Simulation summary

monoclinic Zn2Sn2AsP3 [C2, #5], conduction-band electrons
functional: HSE06 with spin–orbit coupling
thermopower S with 1e+18 carriers/cm³ at 300 K: -200 μV K⁻¹
thermopower S with 1e+19 carriers/cm³ at 300 K: -66 μV K⁻¹
thermopower S with 1e+20 carriers/cm³ at 300 K: -87 μV K⁻¹

orthorhombic tungsten trioxide (WO3) [Pnma, #62], conduction-band electrons
functional: HSE06 with spin–orbit coupling
thermopower S with 1e+18 carriers/cm³ at 300 K: -409 μV K⁻¹
thermopower S with 1e+19 carriers/cm³ at 300 K: -240 μV K⁻¹
thermopower S with 1e+20 carriers/cm³ at 300 K: -163 μV K⁻¹
thermopower S with 1e+21 carriers/cm³ at 300 K: -48 μV K⁻¹

hexagonal cesium platinide (Cs2Pt) [P63/mmc, #194], p-type transport
functional: HSE06 with spin–orbit coupling
remark: The holes are so heavy that they may hop rather than move in bands, which the calculation assumes
thermopower S with 1e+18 carriers/cm³ at 300 K: 778 μV K⁻¹
thermopower S with 1e+19 carriers/cm³ at 300 K: 580 μV K⁻¹
thermopower S with 1e+20 carriers/cm³ at 300 K: 385 μV K⁻¹
thermopower S with 1e+21 carriers/cm³ at 300 K: 204 μV K⁻¹

MgCd2S3 [Imm2], holes
functional: r2SCAN with spin–orbit coupling
thermopower S with 1e+18 carriers/cm³ at 300 K: 570 μV K⁻¹
thermopower S with 1e+19 carriers/cm³ at 300 K: 376 μV K⁻¹
thermopower S with 1e+20 carriers/cm³ at 300 K: 206 μV K⁻¹
thermopower S with 1e+21 carriers/cm³ at 300 K: 87 μV K⁻¹

LiSrSbS3 [P21/c], electrons
functional: r2SCAN with spin–orbit coupling
thermopower S with 1e+18 carriers/cm³ at 300 K: -414 μV K⁻¹
thermopower S with 1e+19 carriers/cm³ at 300 K: -224 μV K⁻¹
thermopower S with 1e+20 carriers/cm³ at 300 K: -79 μV K⁻¹
thermopower S with 1e+21 carriers/cm³ at 300 K: -23 μV K⁻¹

TaFeP [Pnma], electrons
functional: HSE06 with spin–orbit coupling
thermopower S with 1e+18 carriers/cm³ at 300 K: -4 μV K⁻¹
thermopower S with 1e+19 carriers/cm³ at 300 K: -4 μV K⁻¹
thermopower S with 1e+20 carriers/cm³ at 300 K: -4 μV K⁻¹
thermopower S with 1e+21 carriers/cm³ at 300 K: -4 μV K⁻¹

monoclinic AuSn2As3 [Cc, #9], p-type transport
functional: HSE06 with spin–orbit coupling
thermopower S with 1e+18 carriers/cm³ at 300 K: -10 μV K⁻¹
thermopower S with 1e+19 carriers/cm³ at 300 K: 1 μV K⁻¹
thermopower S with 1e+20 carriers/cm³ at 300 K: 52 μV K⁻¹
thermopower S with 1e+21 carriers/cm³ at 300 K: 21 μV K⁻¹

Ba2Nb2O7 [C2/m], electrons
functional: r2SCAN with spin–orbit coupling
thermopower S with 1e+18 carriers/cm³ at 300 K: -509 μV K⁻¹
thermopower S with 1e+19 carriers/cm³ at 300 K: -321 μV K⁻¹
thermopower S with 1e+20 carriers/cm³ at 300 K: -179 μV K⁻¹
thermopower S with 1e+21 carriers/cm³ at 300 K: -60 μV K⁻¹